Computed values

When the transition state in the aqueous cleavage of the Si-O bond of Si(CH2Cl)(CH3)2-OSiH3 (a cluster model of a silylated oxide or low-k film) by HF with H3O⁺ (3 further explicit waters, etchant at 1 mol/L, its parts already together, direct path with no adduct; at this point: Si-F forms, Si-O breaks and 3 H transfers) is calculated with ωB97M-V/SMD//B3LYP-D4, the Si-O Wiberg bond order (bond to the leaving group) is 0.47, the intrinsic atomic orbital charge on the central Si is 1.53 e, the intrinsic atomic orbital charge on the leaving O is -0.93 e and the Si-F Wiberg bond order (forming bond) is 0.27.